clean Ir(111), ordered monolayer of the amine C4H11N (R-NH2 → RNH2*, R = butyl), 3.93 molecules per nm², 1 per cell by optB88-vdW on rev-vdW-DF2 geometries (remark: not checked against measurements; noisy by about 0.05 eV) → surface work function prior to functionalisation 5.77 eV
clean Al(111), ordered monolayer of the sulfonic acid C10H5F17O3S (R-SO3H → RSO3* + ½ H2, R = 1H,1H,2H,2H-perfluorodecyl), 3.63 molecules per nm², 1 per cell by rev-vdW-DF2 (remark: not checked against measurements) → surface work function prior to functionalisation 4.27 eV